Simulation summary

formula & symmetry & case & experiment & functional & remark & result \\
\hline
Ti$_{2}$Nb$_{2}$Ge$_{7}$Si & C2, No. 5 & - & - & DFT-r2SCAN & - & a-axis length 8.807 Å; b-axis lattice constant 8.630 Å; c-axis lattice parameter 4.981 Å \\
TaSnPt2Se8 & Pm & neutral Ta-on-Pt antisite (site 1 of 2), 24-atom cell, from the pure elements & - & HSE06+D3(BJ) & doubtful: it includes the strain energy of another functional's geometry & energy of formation -1.17 eV \\
MgGeO3 & P21/m & sheet, 2 layers & - & r²SCAN+D3(BJ) & - & CBM depth below vacuum 4.26 eV \\
MgAl$_{2}$GeO$_{6}$ & C2/c, No. 15 & (010) face, d$_{slab}$ = 10.2 Å & - & DFT-PBEsol & - & valence band maximum below the vacuum level 6.03 eV \\
Cu$_{2}$In & Fd$\bar{3}$m, No. 227 & B$_\text{i}^{0}$, 24-atom supercell & - & DFT-PBEsol & - & density of states within about 0.4 eV of the Fermi energy 0.224 states/eV per atom \\
In4Se3S2 & C2/m & Sb substituting for Se (5-fold site), 11.1% Sb & - & DFT-HSE06 & - & density of states within about 0.4 eV of the Fermi energy 0.197 states/eV per atom \\
In$_{2}$Ga$_{2}$TeS$_{5}$ & Cm, No. 8 & - & - & HSE06+D3(BJ) & - & calculated VBM–CBM gap 1.83 eV \\
VW$_{3}$Cr$_{2}$B$_{4}$ & C2, No. 5 & Va$_\text{W}^{0}$ (site 1 of 2), 30-atom supercell & - & v2-sregTM & - & density of states within about 0.4 eV of the Fermi energy 0.453 states/eV per atom \\
Rb$_{5}$Cl$_{4}$I & C2/m, No. 12 & (100) face, d$_{slab}$ = 13.6 Å & - & DFT-r2SCAN & - & calculated VBM–CBM gap 3.96 eV \\
UPS & P4/nmm & - & ordered moment 1.6 μB (ZrSiS type, for U) & PBEsol+D3(BJ)-ATM & - & density of states within about 0.4 eV of the Fermi energy 1.578 states/eV per atom; spin polarization near the Fermi level 59.10 %; highest spin moment of any atom 1.619 Bohr magnetons \\
GaF$_{3}$ & Cmcm, No. 63 & Va$_\text{F}^{0}$ (site 2 of 4), 24-atom supercell & - & DFT-PBEsol & - & M$_{tot}$ per cell 0.958 Bohr magnetons; highest spin moment of any atom 0.076 Bohr magnetons \\
Sc$_{3}$Rh & Pnma, No. 62 & (010) face, d$_{slab}$ = 8.4 Å & bulk Sc3Rh (phase not stated): band gap 0 eV (a metal, no gap) & HSE12s & - & calculated VBM–CBM gap 0.00 eV \\
ScZr$_{2}$N$_{3}$ & P$\bar{3}$m1, No. 164 & - & - & DFT-HSE06 & doubtful: it includes the strain energy of another functional's geometry & ΔE$_{f}$ -1.95 eV/atom \\
VCl$_{2}$I & Amm2, No. 38 & Hf$_\text{V}$, 1/8 substitution & - & rVV10 & - & density of states within about 0.4 eV of the Fermi energy 0.544 states/eV per atom; spin polarization near the Fermi level 90.43 %; M$_{tot}$ per cell 15 Bohr magnetons; highest spin moment of any atom 2.037 Bohr magnetons \\
Au$_{2}$ZnAgPd$_{4}$In$_{4}$ & Cm, No. 8 & - & - & BEEF-vdW & - & ΔE$_{f}$ -0.29 eV/atom \\
Ta$_{2}$CrB$_{6}$ & P6/mmm, No. 191 & Al$_\text{B}$ (site 1 of 2), 1/24 substitution & - & DFT-PBEsol & - & substitutional energy 4.55 eV \\
La2ScFeO6 & P-1 & neutral O interstitial, 30-atom cell & - & DFT-HSE06 & not the ground state & calculated gap between the highest occupied and lowest unoccupied levels 3.344 eV; M$_{tot}$ per cell 15 Bohr magnetons; highest spin moment of any atom 4.149 Bohr magnetons \\
SrCaHgP$_{2}$ & Cmc2$_{1}$, No. 36 & - & - & DFT-r2SCAN & - & mean atomic volume 24.9 Å^3/atom \\
LaZnAl & Imm2, No. 44 & (100) face, d$_{slab}$ = 4.6 Å & - & HSEsol+SOC & - & electron work function 3.56 eV \\
Pd2PtGe2 & Cmc21 & - & - & DFT-r2SCAN & - & ΔE$_{f}$ -0.41 eV/atom \\
V3Ru5 & Pbam & (100) surface, 5.2 Å film & - & DFT-HSE06 & doubtful: it includes the strain energy of another functional's geometry & surface formation energy 3.38 J m-2 \\
Sr$_{5}$Cu$_{2}$O$_{8}$ & I4/mmm, No. 139 & B$_\text{i}^{0}$, 45-atom supercell & - & PBE0 & doubtful & calculated largest energy gap near the Fermi level 1.008 eV; M$_{tot}$ per cell 1 Bohr magnetons \\
NpFe$_{2}$Si$_{2}$ & I4/mmm, No. 139 & (100) face, d$_{slab}$ = 7.8 Å & - & N12 & doubtful & density of states within about 0.2 eV of the Fermi energy 1.705 states/eV per atom; spin polarization near the Fermi level 70.78 %; highest spin moment of any atom 3.700 Bohr magnetons \\
NbNi$_{4}$Ag & F$\bar{4}$3m, No. 216 & - & - & PET-OMat-S (machine-learned potential) & - & bulk modulus B 188 GPa \\
InGa$_{3}$Al$_{2}$N$_{6}$ & P2, No. 3 & Va$_\text{Ga}^{0}$ (site 2 of 2), 24-atom supercell, elemental reference states & - & DFT-r2SCAN & - & energy of formation 7.15 eV \\
Lu$_{5}$Ga$_{3}$O & Fmmm, No. 69 & Va$_\text{Ga}^{0}$ (9-fold site), 36-atom supercell, elemental reference states & - & DFT-r2SCAN & - & energy of formation 2.79 eV \\
2H-MoSe$_{2}$ & - & Ge$_\text{Mo}$, 1/8 substitution & - & DFT (LDA) & doubtful: it includes the strain energy of another functional's geometry & substitutional energy 4.46 eV \\
RhPt$_{3}$ & P4/mmm, No. 123 & (110) face, d$_{slab}$ = 3.9 Å & - & DFT-PBEsol & - & density of states within about 0.2 eV of the Fermi energy 1.582 states/eV per atom \\
V12Pt3As & Pmmm & neutral V vacancy (site 4 of 5), 32-atom cell, from the pure elements & - & DFT-r2SCAN & - & energy of formation 2.44 eV \\
Zr$_{3}$CN$_{2}$ & P$\bar{6}$m2, No. 187 & C$_\text{i}^{0}$, 36-atom supercell & - & DFT-r2SCAN & - & largest displacement of a host atom 0.643 Å \\
MgLa2NbO6 & R-3 & - & - & DFT-r2SCAN & - & ΔE$_{f}$ -3.30 eV/atom \\
RbSbF$_{3}$Br & P$\bar{1}$, No. 2 & (010) face, d$_{slab}$ = 6.8 Å & - & DFT-PBEsol & - & valence band maximum below the vacuum level 5.97 eV \\